tetragonal RuNa₄Si (P4/nmm) by r2SCAN, from the optical spectrum => plasma energy of the free electrons 3.81 eV
monoclinic Mo₂U₂C₃ (C2/m), wavelength: 633, thickness: 10 by r2SCAN, from the optical spectrum => plasma energy of the free electrons 2.05 eV
orthorhombic Tb₃PSe₂ (Immm) by r2SCAN, from the optical spectrum => plasma energy of the free electrons 4.92 eV
cubic Y₆Ca₂SbSe₇ (Fm3̄m), wavelength: 555, thickness: 200 by PBEsol, from the optical spectrum => plasma energy of the free electrons 3.39 eV